| compound | space group | case | theory | remark | share of the ballistic conductance (on the undercoordinated atoms) [%] |
|---|---|---|---|---|---|
| hexagonal VSi2 | P6_222, no. 180 | freestanding 0.82-nm-diameter nanowire oriented along the [0001] direction, 27 atoms per repeat, as V9Si18, 300 K, current along the wire, by projection on atomic spheres | r2SCAN meta-GGA | magnetic here, unlike the bulk, perhaps spuriously | 82.0 |